DFT results

Within PBEsol ΔSCF on r2SCAN+rVV10 geometries, a surface Ir atom (bonded to 9 Ir, and to Cl of the adsorbate; 0.1 Å above the adsorbate-free surface's top heavy atom; one of 2 alike) beside intact adsorbed GaCl3 on bare Ir(111) slab (coverage 0.98 × 10¹⁴ cm⁻²) (remark: its lab check passed, but had no case like this; at best metastable, as a reacted form is lower) is found to have an E<sub>B</sub>(Ir 4f7/2) (E<sub>F</sub> = 0, calibrated to one experimental line) of 60.61 eV and an Ir 4f7/2 BE shift from the substrate signal of -0.19 eV.